Simulation summary

gas-phase dissociative ionization e⁻ + MoCp2(NH2) → MoCp(NH2) + Cp⁺ + 2 e⁻
functional: PBE0-D3(BJ)//ωB97X-D3(BJ)
remark: not checked against measurements
thermodynamic threshold (T = 0 K): 11.63 eV

amorphous InGaZnO4, H atom (neighbours In at 1.82 Å (which has 4 O), In at 1.96 Å (5 O); nearest O at 2.52 and 2.53 Å) at interstitial H (charge -1; as H on metal; nearest metals In at 1.8 Å, In at 2.0 Å, Ga at 2.7 Å, Zn at 2.7 Å and Zn at 3.0 Å)
functional: DFT-r2SCAN
remark: such values missed their lab check, which had only other elements; a learned potential made the glass; usually not the lowest form at this charge; includes a lasting rearrangement of the glass
C_Q (e²qQ/h) of ²H: 0.060 MHz
EFG asymmetry parameter η: 0.25

titanium aluminide (TiAl) (P4/mmm), P at a vacancy trap on the Al sublattice, P coordinated by 8 Ti and 4 Al, vacancy formation energy included, P referenced to P2 gas and removed Al to elemental Al
functional: RPBE on rescaled r2SCAN geometries
remark: not checked against measurements; run without spin, though r2SCAN would give the crystal moments
solution energy without ZPE correction: -1.05 eV
E_sol incl. r2SCAN ZPE: -1.04 eV

Ge_Al substitutional defect at the 180° DW on (21-30) in wz-AlN, IDB* inversion domain boundary, kinks every 2½ unit cells, wall step by motion of these kinks, defect charge +1, 1 defect per 82 Å² of wall
functional: PBEsol on r2SCAN+rVV10 geometries
remark: not checked against measurements
energy barrier for moving the defect-free domain wall over the same wall area: 0.940 eV

ZrSi (Cmcm), Zr-Si divacancy
functional: DFT-PBEsol
remark: the same calculation in r2SCAN missed its lab check on diffusion in compounds
defect formation energy (effective), E_f^eff, for the on-stoichiometry crystal at 300 °C: 4.27 eV

a 4-atom Cu cluster on Si(110), with one H on each top Si atom
functional: r2SCAN+rVV10
remark: this method missed its lab check; reactions weren't searched for, so a lower one may exist
ΔE (surface-bond-breaking vs lowest-energy intact configuration): -1.12 eV

amorphous ternary oxide containing indium and gallium in a mole ratio of 2 to 1, O atom (neighbours Ga at 1.91 Å (which has 4 O), Ga at 1.98 Å (5 O), In at 2.27 Å (6 O), In at 2.40 Å (3 O); 2.51 Å from the defect) at an O vacancy holding one H (charge -1; as H on metal; the missing O was bonded to 2 In and 1 Ga; nearest metals In at 1.4 Å, In at 1.9 Å, Ga at 2.2 Å, In at 3.4 Å and In at 3.4 Å)
functional: DFT-r2SCAN
remark: not checked against measurements; a learned potential made the glass; metals trap two of the electrons, and in HSE06 such forms are almost never as stable as charge +1; without the cell's charged background, about 0.2 eV higher per unit of positive charge; with the core hole its sign may differ
O 1s binding energy shift in the initial-state approximation, relative to the O mean in the pristine film: 0.47 eV
initial-state O 1s core-level shift (CLS) from the same atom's binding energy in the pristine structure: 1.10 eV

Sr adatom on porous free-standing graphene lacking one six-atom ring, the 6 dangling-bond edge atoms each capped by one H
functional: rev-vdW-DF2 on r2SCAN+rVV10 geometries
remark: not checked against measurements; assumes that the spin changes freely
out-of-plane migration barrier through the layer from the landing site: 1.72 eV

amorphous Al2O3 with 7.2 OH/nm², reaction O-H* + AlMe3 → O-AlMe2* + CH4 (AlMe3 = trimethylaluminium) at a full inhibitor layer of acetic acid (bound by AcOH + OH* → C2H3O2* + H2O; 5.4 per nm²), surface cell area 1.11 nm², p = 10 Pa
functional: transition-state theory on HSE06-D3(BJ)//r2SCAN+rVV10
remark: not checked against measurements; from a constrained structure, not a true saddle; one patch of a glass that a learned potential made; the reference layer relaxed to a lower form; the slab has a lower form; with estimated vibrations
activation energy for reaction out of the adsorbed state from the Arrhenius equation at 250 °C: 1.39 eV
log10 of the rate constant from the adsorbed state in s⁻¹ at 250 °C: -0.3
log10 of the backward rate constant (s⁻¹) at 250 °C: 8.8
log10 of the reaction probability at 250 °C: -7.2

A-lanthanum oxide, gold interstitial, Δμ_i = 0 for all elements, relative to the elemental phases
functional: r2SCAN with HSE06 band edges
remark: a lower state may be missing; not checked against measurements
E_form (E_F at midgap): 4.33 eV
ground-state defect charge for E_F − E_V = E_g/2: 1 e

RuCpEt(CO)2 adsorbed on amorphous SiO2 with 4.1 F per nm², adsorbed as the whole molecule, 0.69 per square nanometre
functional: r2SCAN+rVV10
remark: one small patch, and a learned potential made the glass; the surface is metastable, as it has a lower form
net Bader charge of the adsorbate: 0.02 e
ΔE_vac on adsorption: -0.17 eV

bare W(110), reaction Hf(OiPr)4 → Hf(OiPr)3* + OiPr* (Hf(OiPr)4 = tetraisopropoxohafnium) at a full inhibitor layer of aniline (bound by aniline → C6H6N* + ½ H2; 2.0 per nm²), less one molecule per cell,, 1.48 nm² cell
functional: r2SCAN+rVV10
remark: not checked against measurements
E(adsorbed products) − E(separated reactants): -2.78 eV

dangling bond on an O atom bonded to three Hf, near the interface between amorphous HfO2 and 1L MoS2, 1.5 angstroms inside the HfO2 (amorphous) from interface 2
functional: HISS
remark: one site in one model; a metastable level in HSE06; the same calculation in HSE06 missed its lab check
(0/-1) charge transition level above the VBM of monolayer MoS2: 0.40 eV

the reaction CNH* → CN* + H* on Ru(10-11)
functional: harmonic transition-state theory on RPBE//rev-vdW-DF2
log₁₀ of the forward rate constant k_f (s⁻¹) at 200 °C: 6.7
log₁₀ of the forward rate constant k_f (s⁻¹) at 300 °C: 7.9
log₁₀ of the forward rate constant k_f (s⁻¹) at 400 °C: 8.7
base-10 logarithm of the per-site reverse rate constant in s⁻¹ at 300 °C and unit coverages: 4.3

NF3 on a Ge(100)-(2×1) slab whose dimer atoms each carry one Cl, adsorbed as the whole molecule, 0.78 per square nanometre
functional: ωB97M-V//r2SCAN+rVV10
remark: not checked against measurements; at best metastable, as a reacted form is lower in r2SCAN+rVV10
adsorption energy, negative when adsorption is favourable: -0.16 eV

BaAg5 (P6/mmm)
functional: PBEsol + Boltzmann transport
remark: the same calculation in r2SCAN missed its lab check
electrical resistivity due to phonon scattering at 673 K, current along a: 66.5 μΩ-cm
ρ_c(673 K), phonon-limited: 23.0 μΩ-cm
phonon-limited electrical resistivity at 673 K, averaged over directions: 40.8 μΩ-cm